DFT results

Within HSE06 ΔSCF on r²SCAN+rVV10 geometries, a surface Al atom (bonded to F and 3 O, and to C of the adsorbate; 1.4 Å below the adsorbate-free surface's top heavy atom) beside intact adsorbed AlMe3 on a-Al₂O₃ with F coverage of 7.2 nm⁻² (0.90 nm⁻² coverage) (remark: its lab check passed, but had no case like this; one small patch, and a learned potential made the glass; the surface is metastable, as it has a lower form; partly dissociated, with a bond stretched by over 18%; its calibration, in a metal, may not carry over; at best metastable, as a reacted form is lower; a bond of the surface opens) is found to have an Al 2p3/2 core-electron binding energy (CEBE) from the adsorbate-free substrate's vacuum level on a scale anchored to one measured line of 81.10 eV.